lithium and tantalum co-doped GaN, hexagonal BN-like polymorph with planarity enforced, 16.7% and 16.7% of cation sites respectively, zero external stress, random alloy modelled by one Ga32Li8Ta8N48 SQS; r2SCAN+rVV10; effective coordination number of N: 3.9; average bond distance of N to its bonded neighbors: 1.983 Å
cubic rocksalt (B1) AlN with indium and gadolinium substituting 4.17% and 4.17% of the cations, respectively, zero external stress, random alloy modelled by one Al44In2Gd2N48 SQS; r2SCAN+rVV10; effective coordination number of N: 5.8; average bond distance of N to its bonded neighbors: 2.048 Å
layered hexagonal (held flat) GaN with Zn on 8.33% of the cation sites and Ti on 8.33% of the cation sites, clamped to the wurtzite phase's (0001) plane at 0% biaxial strain, one quasi-random Ga40Zn4Ti4N48 cell; r2SCAN+rVV10; effective coordination number of N: 3.1; average bond distance of N to its bonded neighbors: 1.861 Å
layered hexagonal (held flat) GaN with Be on 16.7% of the cation sites and Hf on 16.7% of the cation sites, stress-free, one quasi-random Ga32Be8Hf8N48 cell; r2SCAN+rVV10; effective coordination number of N: 3.3; average bond distance of N to its bonded neighbors: 1.917 Å